Formula & System & Functional & Remark & Stacking energy relative to AbbA BaC [meV per unit cell] & Interlayer spacing d (between the facing atomic planes) [Å] \\
\hline
antiparallel bilayer of CdI2-type CaCl2 on InSe midway between AbbA BaC and AbbA CbA stacking & anion positions in capital letters, lowest plane first, strained to remove the lattice mismatch & optB86b-vdW & not checked against measurements; sensitive to the choice of valence shells & 18.41 & 3.180 \\